Compound & Symmetry & Method & G-modulus [GPa] & Young's modulus [GPa] \\
\hline
LaRhAs & I41md & r2SCAN & 32 & 88 \\
KFe2As2 & I4/mmm, no. 139 & r2SCAN & 23 & 57 \\
TaO(AsO4) & Cmc21, no. 36 & r2SCAN & 45 & 109 \\
CaCo6O12 & P-1 & r²SCAN+U & 48 & 120 \\
MgCoB4 & Pbam, no. 55 & r2SCAN & 164 & 391 \\
NbGaSi & Cmcm, no. 63 & r²SCAN+D4 & 116 & 281 \\
BaTiSb & P4/nmm, no. 129 & r2SCAN & 14 & 36 \\
CaCu7O8 & P42/m, no. 84 & r²SCAN+U & 49 & 134 \\
Cu9Be5AuSi5S20 & I-4, no. 82 & r2SCAN & 45 & 116 \\
Rb8AuIn11 & R-3c, no. 167 & r2SCAN & 6 & 16 \\
skutterudite EuFe4P12 & - & r2SCAN & 132 & 308 \\
LiGaGeSi4As2 & P3m1, no. 156 & r²SCAN+rVV10 & 18 & 48 \\